DFT results

Nb25Ni25Ti25Zr25 amorphous alloy / r2SCAN meta-GGA (remark: a learned potential made the glass; this method failed its lab check) / thermal conductivity at 100 K: 2.22 W/m·K / thermal conductivity at 150 K: 3.13 W/m·K / thermal conductivity at 200 K: 3.99 W/m·K / thermal conductivity at 250 K: 4.84 W/m·K / thermal conductivity at 400 K: 7.40 W/m·K / thermal conductivity at 500 K: 9.12 W/m·K
amorphous Ge35Sb21S31Te13 / r2SCAN with HSE06's shift (remark: a learned potential made the glass) / RI at 1550 nm: 4.099